- W(110) (clean surface), HfCl4 adsorbed on a full inhibitor layer of pentanenitrile (bound by BuCN → C5H8N* + ½ H2; 2.7 per nm²), less one molecule per cell,, in-plane cell area 1.48 nm²: rev-vdW-DF2//r2SCAN+rVV10 (remark: not checked against measurements) molecular adsorption energy (negative if bound) -2.15 eV